gas-phase reaction of PtF6 with HN(CH3)2 to form Pt(N(CH3)2)F5 by proton transfer and HF elimination by PBE0-D3(BJ)//ωB97X-D3(BJ) (remark: the same calculation in ωB97M-V missed its lab check on activation energies; spin-contaminated; strong spin-orbit coupling is left out) => ΔH‡ (298 K, singlet path, vs. separated reactants) -108.3 kJ/mol